CaMg4La5 in P4/mmm, (110) surface, 5.6 Å film by HSE06 (remark: doubtful: it includes the strain energy of another functional's geometry) -> E_surf 0.74 J m-2
Ag2F5 in P-1 by v2-sregTM -> electronic DOS in a window of about ±0.4 eV centered on the Fermi energy 0.236 states/eV per atom
AlB2-type VB2 in P6/mmm, (10-11) surface, 7.8 Å film by r2SCAN -> WF 4.60 eV; vs lab value: VB2 (P6/mmm): work function 3.98 eV (extrapolated to 0 K from linear high-temperature dependence)
orthorhombic Ru2BaO6 in Pbam, No. 55 by SevenNet-l3i5 (machine-learned potential) -> bulk modulus 126 GPa
hexagonal Ni2Ge (dinickel germanide) in P6_3/mmc, No. 194, Ta dopant on a Ge site (Ta_Ge), x_Ta = 16.7% by r2SCAN -> lattice constant a 4.031 Å, c lattice constant 5.012 Å, ⟨d⟩ from the doped site to its 11 NNs 2.554 Å, relative change in mean atomic volume 2.208 %
trigonal ordered K0.5Na0.5CuTe in P-3m1, No. 164 by HISS -> calculated direct gap Eg,dir 2.065 eV, hole effective mass mh* harmonically averaged over directions 0.260 m0
monoclinic SnAuPd4 in C2/m, No. 12, (110) slab, d_slab = 7.1 Å by PBEsol -> E_surf 1.66 J m-2
TiNb2Ge2 in P4/mbm, neutral Nb vacancy, 30-atom cell by WC -> electronic DOS in a window of about ±0.4 eV centered on the Fermi energy 0.513 states/eV per atom